Ti$_{4}$O$_{5}$ (001)/BaZrO$_{3}$ (100) junction
functional: r²SCAN+rVV10
remark: this method failed a lab check: work of separation
W$_{sep}$: 2.71 J/m2

La$_{10}$Si$_{8}$O$_{3}$ (10-10)/CaAl$_{4}$O$_{7}$ (100)
functional: r²SCAN+rVV10 with HSE06 band edges
remark: this method failed a lab check: a barrier's change between two metals on one substrate
n-type Schottky barrier: 0.975 eV
p-type Schottky barrier: 4.90 eV

P4/nmm LaCuOS(102) on F-43m AlP(100)
functional: r²SCAN+rVV10
W$_{sep}$: 1.35 J/m2
closest atomic contact across the interface: 1.76 Å
interface dipole: -1.45 eV

Nd$_{2}$O$_{2}$S (0001)/Ge (111) interface
functional: r²SCAN+rVV10 with HSE06 band edges
remark: 4f levels left out
barrier height for holes going from Nd$_{2}$O$_{2}$S to Ge: -1.03 eV
barrier height for electrons going from Ge to Nd$_{2}$O$_{2}$S: 2.19 eV

RuAl (110)/VFeSb (110), lattice match 2
functional: r²SCAN+rVV10 with HSE06 band edges
remark: this method failed a lab check: a barrier's change between two metals on one substrate
n-type Schottky barrier: 0.643 eV
p-type Schottky barrier: 0.802 eV

Y$_{2}$MoO$_{6}$ (100)/SrTiO$_{3}$ (100) interface
functional: r²SCAN+rVV10 with HSE06 band edges
barrier height for holes going from Y$_{2}$MoO$_{6}$ to SrTiO$_{3}$: 0.138 eV
barrier height for electrons going from SrTiO$_{3}$ to Y$_{2}$MoO$_{6}$: 0.134 eV

LiZn (111)/AlGa$_{3}$N$_{4}$ (010) [wurtzite (11-20)]
functional: r²SCAN+rVV10 with HSE06 band edges
remark: this method failed a lab check: a barrier's change between two metals on one substrate
n-type Schottky barrier: 1.64 eV
p-type Schottky barrier: 2.10 eV

TiNb$_{2}$C$_{2}$ [No. 15]
functional: r²SCAN
calculated density: 6.64 g cm⁻³
formation energy with respect to competing phases: 53 meV per atom
E$_{coh}$: 7.26 eV atom⁻¹
electronic DOS g(E$_{F}$): 0.66 per eV per atom